Simulation summary

TM run on MnSnIn₄S₈ (R3m), neutral native S interstitial (Sᵢ), 28-atom cell, μ_i = μ_i(pure element) (remark: not the ground state; doubtful: it includes the strain energy of another functional's geometry) finished: defect formation enthalpy ΔH_f = 0.29 eV